Computed values

formula & symmetry & system & method & result \\
\hline
FeCoPd & Pmm2 & using the FeCoNi cell parameters & PBEsol & average distance from each atom to its closest neighbor 2.368 Å; ⟨d⟩ from the Pd site to its 12 NNs 2.496 Å \\
PtPdSi2 & P21/m & +2.25% shear deformation between [010] and [001] & PBE & average distance from each atom to its closest neighbor 2.444 Å; distance from palladium to the closest atom in its first coordination shell 2.443 Å; maximum first-shell Pd–neighbour separation r_max 2.929 Å \\
Hf2Zr4CO5 & P3m1 & on the lattice of Hf2Zr4CN5 & PBEsol & average distance from each atom to its closest neighbor 2.247 Å; ⟨d⟩ from the O site to its 6 NNs 2.286 Å \\
Re2Se3Te & P3m1 & - & PBE+D3(BJ) & average distance from each atom to its closest neighbor 2.549 Å; lattice constant a 3.327 Å; ⟨d⟩ from the Re site to its 6 NNs 2.572 Å \\
Ni5Cu3In4 & P3m1 & +2% [0001] uniaxial strain, lateral dimensions fixed & PBEsol & average distance from each atom to its closest neighbor 2.580 Å; distance from nickel to the closest atom in its first coordination shell 2.554 Å; maximum first-shell Ni–neighbour separation r_max 3.104 Å \\
Li2AlInI6 & Fm-3m & on the lattice of Li2ScInI6 & PBE & average distance from each atom to its closest neighbor 3.170 Å; ⟨d⟩ from the Al site to its 6 NNs 2.808 Å \\
GaScAl2O6 & R3 & biaxially strained by -2.25% in the (0001) plane, cell otherwise fixed & PBEsol & average distance from each atom to its closest neighbor 1.883 Å; distance from aluminum to the closest atom in its first coordination shell 1.854 Å; maximum first-shell Al–neighbour separation r_max 1.975 Å \\
InSc4AlSb6 & Cm & on the lattice of InGa4AlSb6 & PBE & average distance from each atom to its closest neighbor 2.956 Å; ⟨d⟩ from the Sc site to its 4 NNs 3.016 Å \\